First-principles data

Q: What does SevenNet-0 (machine-learned potential) give for monoclinic V2YO6 [C2/m] (remark: doubtful: it relaxed to a cell whose proportions differ from the given one's by over 8%)?
A: The bulk modulus is 103 GPa.

Task: estimate the GGA-PBEsol result for trigonal MoTa3N2 [P3m1].
Answer: bulk modulus 284 GPa

Task: estimate the EAM (force field) result for tetragonal Ni4Fe3Co [P4/mmm].
Answer: bulk modulus 149 GPa

Q: What does MACE-MPA-0 (machine-learned potential) give for tetragonal Al3Ir4Fe [P4/mmm]?
A: The bulk modulus is 261 GPa.

Task: estimate the GGA-PBEsol result for tetragonal Al3Co2Cu [I4/mmm].
Answer: bulk modulus 172 GPa

Task: estimate the HSE result for cubic SrGeBr6 [Fm-3m].
Answer: bulk modulus 19 GPa

Q: What does r²SCAN give for Lu4Co2NiZn [R-3m]?
A: The bulk modulus is 100 GPa.

Task: estimate the GGA-PBEsol result for orthorhombic Ta5Zr3N8 [Amm2].
Answer: bulk modulus 322 GPa

Q: What does PET-OMAD-S (machine-learned potential) give for Ag4TeO5 [I4/m]?
A: The bulk modulus is 93 GPa.

Q: What does EAM (force field) give for tetragonal NiCoFe2 [P4/mmm] (in the unit cell of Fe2NiPt)?
A: The bulk modulus is 124 GPa.

Task: estimate the PET-OMat-S (machine-learned potential) result for tetragonal Mn4Pt4Fe [I4/mmm].
Answer: bulk modulus 207 GPa

Task: estimate the vdW-DF-cx result for Sc2CF2 [P-3m1].
Answer: bulk modulus 61 GPa